| Compound | Space group | Case | Method | Remark | Result |
|---|---|---|---|---|---|
| hydrogenated amorphous silicon carbonitride (SiCN:H) with 39% H (modelled as Si36N22C28H54) | - | reaction Si-CH3 + H2 → Si-H + CH4 of one molecule with one Si-CH3 bond, at one 1.87 Å bond picked as typical, with the attacked Si bonded to 1 H and 3 C, and the leaving C to 3 H and 1 Si at angles of 105°, 113° and 114° to the bond, with the molecule beside it, before it reacts | r²SCAN+rVV10 | the glass is a bond-switching model | distance from the attacked Si to the leaving C 1.87 Å; distance from the attacked Si to the molecule's attacking H 4.81 Å; distance from the molecule's attacking H to the transferred H 0.75 Å; distance from the leaving C to the transferred H 4.11 Å |
| wurtzite GaN with 50% Sc on the cation sublattice | - | stress-free, one quasi-random Ga24Sc24N48 cell | r²SCAN+rVV10 | - | volume per cation site 25.26 Å³; c/a ratio 1.507; mean internal parameter u 0.3997 |
| gaseous GaMe2Et | - | name: ethyldimethylgallium | r²SCAN-D4//ωB97X-D3(BJ) | not checked against measurements | adiabatic ionization energy 7.84 eV |
| S atom occupying a grain-boundary interstice in hcp Ru, asymmetric 70° boundary, (10 -6 -4 1)/(8 -6 -2 -9) | - | site ranked 1 of 76 from the most stable by a learned potential, 0.99 solute atoms per nm² | r2SCAN meta-GGA | - | shortest S-Ru distance 2.14 Å; Bader charge of the S solute -0.58 e; Voronoi volume of the S solute 12.4 Å³ |
| monoclinic hafnium dioxide | - | Al_Hf-F_O pair, charge +1, spin 1/2, on the O site with 3 Hf at a mean 2.08 Å, about C1 symmetry, nucleus: Hf with 7 O at 2.04 to 2.21 Å, 2.21 Å from the atom with the most spin | PBEsol on HSE06 geometries | a lower, rearranged state exists; the isotropic part lacks core polarization | isotropic ¹⁷⁷Hf hyperfine coupling a -11.9 MHz; axial ¹⁷⁷Hf hyperfine coupling b (A∥ = a + 2b) 0.55 MHz |
| gaseous ZrF4(AsH3)⁻ | - | doublet, anion of: (arsine)tetrafluorozirconium | ωB97X-D3(BJ) | - | Hirshfeld charge on the Zr atom 0.53 e; Hirshfeld charge on each F atom -0.35 e; Hirshfeld charge on the arsine ligand -0.13 e; Hirshfeld spin population on the Zr atom 0.52; Hirshfeld spin population on each F atom 0.01; Hirshfeld spin population on the arsine ligand 0.41 |
| reaction CHBrI(g) + e⁻ → CBrI⁺(g) + H⁻(g) + e⁻ | - | - | PBE0-D3(BJ)//ωB97X-D3(BJ) | not checked against measurements | thermochemical threshold energy at 0 K 11.60 eV |
| [TeF(OH)3(H2O)](aq) | - | distorted square pyramidal, singlet | B3LYP-D4/C-PCM with no outer waters | - | O-H bond length of the most positive H 0.971 Å; zero-point energy 168.5 kJ/mol; coordination number of Te 5 |
| elemental silicon-I | - | Pd_Si-H_i pair, charge 0, spin 1/2, about C1 symmetry, nucleus: Pd with 1 H at 1.66 Å and 4 Si at 2.33 to 2.44 Å, part of the defect, 2.41 Å from the atom with the most spin | r²SCAN on HSE06 geometries | transition-metal guests' couplings missed their lab check; the orbital term is left out, and may be large | axial ¹⁰⁵Pd hyperfine coupling b (A∥ = a + 2b) -21.1 MHz |
| RbAu3Ga2 | Pnma | r2SCAN structure, axes b < c < a | r²SCAN+SOC + Boltzmann transport with a constant mean free path | not checked against measurements | transverse orbital magnetoresistance Δρ/ρ (averaged over three axes, with field times mean free path at 100 T nm) 2.8 %; transverse orbital magnetoresistance Δρ/ρ (averaged over three axes, with field times mean free path at 1000 T nm) 72 %; longitudinal orbital magnetoresistance Δρ/ρ (averaged over three axes, with field times mean free path at 100 T nm) 1.4 %; longitudinal orbital magnetoresistance Δρ/ρ (averaged over three axes, with field times mean free path at 1000 T nm) 19 % |
| Cl/Al(100) with 3.1 Cl atoms nm⁻² adsorbed on the originally clean surface | - | 1.27 nm² cell | r²SCAN+rVV10 | a rebuilt layer, which a real surface needn't reach; from a provisional projection | mean ICOHP of the intact back bonds to Al before the modification (lifted surface Al bonded to 1 Cl of the added atoms) -2.58 eV; mean ICOHP of the intact back bonds to Al after the modification (lifted surface Al bonded to 1 Cl of the added atoms) -3.10 eV |
| a free-standing (111) film of 5 cation layers cut from polar orthorhombic (Pca21) ZrO2 | - | polar axis c, at +3% biaxial strain, bare | r²SCAN+rVV10 | not checked against measurements | in-plane stress along the cell's 7.39 Å edge (of the equally strained bulk crystal, positive if tensile) 8.37 GPa; in-plane stress perpendicular to the cell's 7.39 Å edge (of the equally strained bulk crystal, positive if tensile) 8.00 GPa; in-plane shear stress magnitude along the cell's 7.39 Å edge (of the equally strained bulk crystal) 1.00 GPa |
| gas-phase reaction MoO2(OEt)2 → MoO2(OEt) + OEt | - | - | PBE0-D3(BJ) | not checked against measurements | bond dissociation enthalpy at 298 K 390.5 kJ/mol; reaction entropy at 298 K and 1 bar 201 J/(mol K) |
| surface reaction CH2NH_ads → CH2N_ads + H_ads on single-crystal Co(0001) | - | - | rev-vdW-DF2 | not checked against measurements | reaction energy (each species adsorbed separately) -0.46 eV |
| amorphous In-Zn oxide (In:Zn = 1:1) | - | O atom (bonded to 3 In and 1 Zn; 3.42 Å from the defect) at an O vacancy holding one H (charge -1; as H on metal; the missing O was bonded to 3 In and 1 Zn; nearest metals In at 1.7 Å, In at 2.3 Å, In at 2.5 Å, In at 2.5 Å and Zn at 3.5 Å) | r2SCAN meta-GGA | such values missed their lab check; a learned potential made the glass; it may ionize in a larger cell; metals trap two of the electrons, and in HSE06 such forms are almost never as stable as charge +1 | quadrupole coupling C_Q of ¹⁷O -1.43 MHz; field-gradient asymmetry η 0.77 |
| the reaction SiH2F* → SiHF* + H* on Si-terminated TaSi2(10-12) | - | - | optB88-vdW//rev-vdW-DF2 | the same calculation in rev-vdW-DF2 missed its lab check; the surface itself rearranges | activation barrier from the adsorbed reactant 0.27 eV |